Computed values

r2SCAN+rVV10 predicts that rhombohedral La$_{2}$Co$_{2}$Si (lanthanum cobalt silicide) [R$\bar{3}$m, no. 166] has a net magnetic moment μ of 0.0 Bohr magnetons per atom.

r2SCAN+U+rVV10 gives monoclinic TlBaMnCl$_{5}$ (thallium barium manganese chloride) [C2/c, no. 15] a net magnetic moment μ of 0.0 Bohr magnetons per atom.

r2SCAN+U gives KNa₂UBr₆ [No. 146] a net magnetic moment μ of 0.3 Bohr magnetons per atom.

r2SCAN+rVV10 predicts that NaCuUTe3 [Cmcm] has a net magnetic moment μ of 0.0 Bohr magnetons per atom.